{"formula": "Ag4SiO4", "sg": "I-4m2, No. 119", "xc": "r2SCAN", "net spin moment [μB per atom]": 0.00}
{"formula": "Ta3Ru5B2", "sg": "P4/mbm", "xc": "r2SCAN", "net spin moment [μB per atom]": 0.00}